compound & symmetry & system & functional & remark & result \\
\hline
monoclinic HfO$_2$ & P2$_1$/c & Hf-site Ir, charge 0, spin 1/2, about C1 symmetry, nucleus: O with 1 Ir at 1.97 Å and 2 Hf at 2.07 to 2.09 Å, 1.97 Å from the atom with the most spin & PBEsol on HSE06 geometries & - & Fermi contact hyperfine coupling a$_{iso}$ of ¹⁷O -2.51 MHz; ¹⁷O anisotropic hfi parameter (A∥ − a)/2 -5.59 MHz; ¹⁷O NQCC -5.27 MHz; spin density integrated over the atom's Voronoi cell 0.032 electrons \\
sapphire (Al$_2$O$_3$) & - & Al-site Zr adjacent to Al-site Mg, charge -1, spin 1/2, about C1 symmetry, nucleus: O with 3 Al at 1.82 to 1.94 Å and 1 Zr at 2.09 Å, 2.09 Å from the atom with the most spin & r2SCAN on HSE06 geometries & in a test radical the isotropic part was over 25% off the all-electron value & Fermi contact hyperfine coupling a$_{iso}$ of ¹⁷O -3.66 MHz; ¹⁷O anisotropic hfi parameter (A∥ − a)/2 -5.21 MHz \\